Computed values

| Compound | Space group | Method | ΔH_f [eV per atom] |
|---|---|---|---|
| TiGeNOF9 | P212121 | DFT-r2SCAN | -2.52 |